Computed values

r²SCAN predicts that MnPd4Cu3 (space group P4/mmm, no. 123) has a D(E) averaged from about 0.4 eV below to about 0.4 eV above EF of 0.351 states/eV per atom, a spin polarization P close to the Fermi level of 1.47 % and a max. atomic spin moment ms of 4.010 μ_B.